DFT results

Task: estimate the BSE on r2SCAN result for NO2F (Cmc21).
Answer: F K-edge XLD 10.81 Mb and Bethe-Salpeter exciton binding energy E_b of the first F 1s absorption peak 6.3 eV

Task: estimate the BSE on r2SCAN result for CsGaSO3Cl3F (P1, no. 1).
Answer: F K-edge XLD 9.11 Mb and Bethe-Salpeter exciton binding energy E_b of the first F 1s absorption peak 4.0 eV